r²SCAN predicts that hexagonal W2Co3P (space group P63/mmc) (remark: metallic, and in good metals electrons carry most of the heat) has a B/G ratio of 1.77, a longitudinal acoustic velocity of 6.41 km s⁻¹, a v_t of 3.64 km s⁻¹, a mean acoustic wave velocity of 4.04 km s⁻¹, a T_Debye of 532 K and a κ_ph,min of 1.5 W m⁻¹ K⁻¹.
r2SCAN+rVV10 predicts that monoclinic Hg3UTe2Cl6 (space group P21/c) has a B/G ratio of 2.52, a longitudinal acoustic velocity of 2.26 km s⁻¹, a v_t of 1.15 km s⁻¹, a mean acoustic wave velocity of 1.29 km s⁻¹, a T_Debye of 123 K and a κ_ph,min of 0.26 W m⁻¹ K⁻¹.
r²SCAN gives hexagonal yttrium oxyselenide (space group P63/mmc) a B/G ratio of 1.83, a longitudinal acoustic velocity of 6.10 km s⁻¹, a v_t of 3.43 km s⁻¹, a mean acoustic wave velocity of 3.81 km s⁻¹, a T_Debye of 439 K and a κ_ph,min of 1.1 W m⁻¹ K⁻¹.
r²SCAN predicts that tetragonal La2TiPd3Ge4 (space group P-4m2) (remark: metallic, and in good metals electrons carry most of the heat) has a B/G ratio of 2.80, a longitudinal acoustic velocity of 4.58 km s⁻¹, a v_t of 2.25 km s⁻¹, a mean acoustic wave velocity of 2.53 km s⁻¹, a T_Debye of 279 K and a κ_ph,min of 0.69 W m⁻¹ K⁻¹.
When GaS (hexagonal, P63/mmc) is measured, the Debye temperature is 215 K. r2SCAN+rVV10 gives GaS (space group C2/m) a B/G ratio of 1.61, a longitudinal acoustic velocity of 3.84 km s⁻¹, a v_t of 2.24 km s⁻¹, a mean acoustic wave velocity of 2.48 km s⁻¹, a T_Debye of 265 K and a κ_ph,min of 0.59 W m⁻¹ K⁻¹.
r²SCAN gives tetragonal BaCu4SbP2 (space group P4/mmm) (remark: metallic, and in good metals electrons carry most of the heat) a B/G ratio of 2.22, a longitudinal acoustic velocity of 4.33 km s⁻¹, a v_t of 2.30 km s⁻¹, a mean acoustic wave velocity of 2.57 km s⁻¹, a T_Debye of 286 K and a κ_ph,min of 0.70 W m⁻¹ K⁻¹.
r2SCAN+rVV10 predicts that monoclinic Cs2Sc2ZrS6 (space group C2/m) has a B/G ratio of 1.74, a longitudinal acoustic velocity of 4.68 km s⁻¹, a v_t of 2.67 km s⁻¹, a mean acoustic wave velocity of 2.97 km s⁻¹, a T_Debye of 294 K and a κ_ph,min of 0.62 W m⁻¹ K⁻¹.
r²SCAN gives tetragonal Ca2Au4GaAl3 (space group P-4m2) (remark: metallic, and in good metals electrons carry most of the heat) a B/G ratio of 3.25, a longitudinal acoustic velocity of 3.85 km s⁻¹, a v_t of 1.80 km s⁻¹, a mean acoustic wave velocity of 2.02 km s⁻¹, a T_Debye of 221 K and a κ_ph,min of 0.56 W m⁻¹ K⁻¹.
r²SCAN gives orthorhombic Zr6AlC4 (space group Cmcm) (remark: metallic, and in good metals electrons carry most of the heat) a B/G ratio of 1.42, a longitudinal acoustic velocity of 7.32 km s⁻¹, a v_t of 4.41 km s⁻¹, a mean acoustic wave velocity of 4.87 km s⁻¹, a T_Debye of 583 K and a κ_ph,min of 1.5 W m⁻¹ K⁻¹.
Experimentally, ZrCu (amorphous) has a transverse speed of sound of 1.98 km/s (ultrasonic velocity) and a Debye temperature of 231 K. r²SCAN gives cubic ZrCu (space group Pm-3m) (remark: metallic, and in good metals electrons carry most of the heat) a B/G ratio of 3.12, a longitudinal acoustic velocity of 4.92 km s⁻¹, a v_t of 2.33 km s⁻¹, a mean acoustic wave velocity of 2.63 km s⁻¹, a T_Debye of 302 K and a κ_ph,min of 0.80 W m⁻¹ K⁻¹.
r²SCAN gives tetragonal Hf3Ru2Au (space group P4/mmm) (remark: metallic, and in good metals electrons carry most of the heat) a B/G ratio of 2.46, a longitudinal acoustic velocity of 4.43 km s⁻¹, a v_t of 2.28 km s⁻¹, a mean acoustic wave velocity of 2.55 km s⁻¹, a T_Debye of 291 K and a κ_ph,min of 0.73 W m⁻¹ K⁻¹.
r2SCAN+rVV10 gives monoclinic C16H12FeN6S4 (space group P21/c) a B/G ratio of 1.90, a longitudinal acoustic velocity of 3.84 km s⁻¹, a v_t of 2.13 km s⁻¹, a mean acoustic wave velocity of 2.38 km s⁻¹, a T_Debye of 309 K and a κ_ph,min of 0.86 W m⁻¹ K⁻¹.
r2SCAN+rVV10 predicts that ZrP2S8 (space group P-4n2) has a B/G ratio of 2.64, a longitudinal acoustic velocity of 3.32 km s⁻¹, a v_t of 1.67 km s⁻¹, a mean acoustic wave velocity of 1.87 km s⁻¹, a T_Debye of 190 K and a κ_ph,min of 0.43 W m⁻¹ K⁻¹.
r²SCAN predicts that BaPdAl2 (space group Cmcm) (remark: metallic, and in good metals electrons carry most of the heat) has a B/G ratio of 1.91, a longitudinal acoustic velocity of 4.31 km s⁻¹, a v_t of 2.39 km s⁻¹, a mean acoustic wave velocity of 2.67 km s⁻¹, a T_Debye of 273 K and a κ_ph,min of 0.60 W m⁻¹ K⁻¹.
r²SCAN predicts that monoclinic BiMoO4F (space group C2/m) has a B/G ratio of 3.69, a longitudinal acoustic velocity of 3.45 km s⁻¹, a v_t of 1.54 km s⁻¹, a mean acoustic wave velocity of 1.74 km s⁻¹, a T_Debye of 198 K and a κ_ph,min of 0.54 W m⁻¹ K⁻¹.
r²SCAN gives Ba3Rh7Si2 (space group R-3m) (remark: metallic, and in good metals electrons carry most of the heat) a B/G ratio of 2.48, a longitudinal acoustic velocity of 4.15 km s⁻¹, a v_t of 2.13 km s⁻¹, a mean acoustic wave velocity of 2.38 km s⁻¹, a T_Debye of 266 K and a κ_ph,min of 0.66 W m⁻¹ K⁻¹.
r2SCAN+rVV10 gives SrCaLa2Se4 (space group P2/m) (remark: metallic, and in good metals electrons carry most of the heat) a B/G ratio of 1.75, a longitudinal acoustic velocity of 4.50 km s⁻¹, a v_t of 2.56 km s⁻¹, a mean acoustic wave velocity of 2.85 km s⁻¹, a T_Debye of 280 K and a κ_ph,min of 0.58 W m⁻¹ K⁻¹.
r2SCAN+rVV10 predicts that Cu(AsF6)2 (space group P-1) has a B/G ratio of 1.70, a longitudinal acoustic velocity of 3.50 km s⁻¹, a v_t of 2.01 km s⁻¹, a mean acoustic wave velocity of 2.23 km s⁻¹, a T_Debye of 292 K and a κ_ph,min of 0.81 W m⁻¹ K⁻¹.
r²SCAN predicts that tetragonal La2MgPd3Sn4 (space group P-4m2) (remark: metallic, and in good metals electrons carry most of the heat) has a B/G ratio of 2.83, a longitudinal acoustic velocity of 4.06 km s⁻¹, a v_t of 1.99 km s⁻¹, a mean acoustic wave velocity of 2.23 km s⁻¹, a T_Debye of 233 K and a κ_ph,min of 0.55 W m⁻¹ K⁻¹.
r²SCAN gives Sc4NiAg3 (space group P4/mmm) (remark: metallic, and in good metals electrons carry most of the heat) a B/G ratio of 2.81, a longitudinal acoustic velocity of 4.74 km s⁻¹, a v_t of 2.33 km s⁻¹, a mean acoustic wave velocity of 2.61 km s⁻¹, a T_Debye of 293 K and a κ_ph,min of 0.74 W m⁻¹ K⁻¹.
r²SCAN gives tetragonal SrNiRuGa2 (space group I-4m2) (remark: metallic, and in good metals electrons carry most of the heat) a B/G ratio of 1.70, a longitudinal acoustic velocity of 4.24 km s⁻¹, a v_t of 2.44 km s⁻¹, a mean acoustic wave velocity of 2.71 km s⁻¹, a T_Debye of 303 K and a κ_ph,min of 0.72 W m⁻¹ K⁻¹.
r²SCAN gives monoclinic PdAu2F8 (space group P21/c) a B/G ratio of 1.93, a longitudinal acoustic velocity of 2.65 km s⁻¹, a v_t of 1.47 km s⁻¹, a mean acoustic wave velocity of 1.63 km s⁻¹, a T_Debye of 200 K and a κ_ph,min of 0.53 W m⁻¹ K⁻¹.
r²SCAN predicts that orthorhombic aluminum antimonate (space group Pnc2) has a B/G ratio of 1.75, a longitudinal acoustic velocity of 8.18 km s⁻¹, a v_t of 4.66 km s⁻¹, a mean acoustic wave velocity of 5.18 km s⁻¹, a T_Debye of 714 K and a κ_ph,min of 2.1 W m⁻¹ K⁻¹.
r²SCAN gives trigonal Hf3IrCu2 (space group P-3m1) (remark: metallic, and in good metals electrons carry most of the heat) a B/G ratio of 2.89, a longitudinal acoustic velocity of 4.09 km s⁻¹, a v_t of 1.99 km s⁻¹, a mean acoustic wave velocity of 2.23 km s⁻¹, a T_Debye of 259 K and a κ_ph,min of 0.68 W m⁻¹ K⁻¹.